- NiSi in Pnma, As-O pair (As on Si's site and O off-centre on a vacant Ni site), MnP type structure, 96-site supercell, 4.28 Å apart, on lattice sites 3.93 Å apart, sharing no host neighbours, O beside 3 Si: r2SCAN relaxation volume change ΔV_rel on pairing -0.1 Å3, largest displacement among the host lattice atoms 0.33 Å, partial charge on arsenic from Bader analysis -0.09 e, closest As-Ni contact 2.27 Å, off-centre shift of arsenic relative to its lattice site 0.07 Å, partial charge on oxygen from Bader analysis -1.73 e
- gaseous Fe(CO)4(PF3), name: tetracarbonyl(trifluorophosphine)iron: B2GP-PLYP-D3(BJ)//ωB97X-D3(BJ) (remark: not checked against measurements; the double hybrid and the other functionals disagree; spin-contaminated; the ion is at best metastable) adiabatic EA -0.46 eV, first VDE of the corresponding monoanion 1.24 eV
- a-InZnO (In:Zn = 1:5), Zn atom (bonded to 4 O at 1.93 to 2.02 Å), sample 3, generated by quenching, no defect introduced: HSE06 on r2SCAN geometries (remark: such values missed their lab check; a learned potential made the glass) C_Q(⁶⁷Zn) -15.8 MHz
- a single Zn adatom at an A step (with a square microfacet) of Zn(0001): transition-state theory on PBEsol with r2SCAN+rVV10's prefactor (remark: the same calculation in r2SCAN+rVV10 missed its lab check on barriers; the prefactor is assumed, and may be tenfold off) interlayer mass-transport rate per path, exchange mechanism, downward, at 25 °C 2.9e+10 s⁻¹
- Ge(001)-(2×1):H surface, apart from the reacting sites, reaction GeH3SiH3(g) → GeH3* + SiH3* (dissociative adsorption) at the two atoms of one dimer (bare Ge and bare Ge), lateral cell area of 2.56 nm²: HSE06-D3(BJ)//r2SCAN+rVV10 with a ωB97M-V cluster correction (remark: not checked against measurements) pre-reaction adsorption energy, negative when bound -0.66 eV, reaction energy relative to the separated reactants -2.29 eV
- beta-Si3N4 in P63/m, hafnium substitutional on silicon adjacent to a boron substitutional on silicon (HfSi–BSi), energetically preferred configuration in each charge state: HSE06 (remark: the supercell may bias an open shell's anisotropy; not checked against measurements) lowest principal value of the force dipole tensor at defect charge q = 0 (positive when it dilates the crystal) 0.9 eV, P2 (q = 0), elastic dipole tensor eigenvalue with P1 ≤ P2 ≤ P3 (positive for expansion) 4.9 eV, largest principal value of the elastic dipole tensor in charge state 0 (positive for lattice expansion) 14.4 eV
- Al3Zr in I4/mmm, suspended 0.96 nm diameter [110]-oriented nanowire, D0_23, 24-atom axial repeat (Al18Zr6), T = 300 K, axial transport, atomic-sphere projection: r2SCAN (remark: magnetic here, unlike the bulk, perhaps spuriously; functionals differ widely on its moments; another spin state competes) relative contribution of under-coordinated atoms to the ballistic conductance 87.0 %
- hydroxylated anatase TiO2(001), with 4.7 terminal OH per nm², C atom (in C5H9N2, which has no bond to the surface; bonded to 3 H and N; one of 2 alike) of reacted 1,3-dimethylimidazol-2-ylidene (turned into C5H9N2 (with H from the slab, with no bond to the surface)), coverage 0.78 per nm²: r2SCAN on r2SCAN+rVV10 geometries (remark: the real surface's full reconstruction is left out; other products may be lower) Bader atomic charge q(C) in the electronic ground state 0.31 e, QTAIM charge of C in the presence of the core hole, including the hole's charge -0.75 e, Bader electron gain ΔN of the adsorbate in response to core ionization (overestimates the transferred charge) 0.08, range (max − min) of C 1s shifts over like atoms in the initial-state approximation 0.33 eV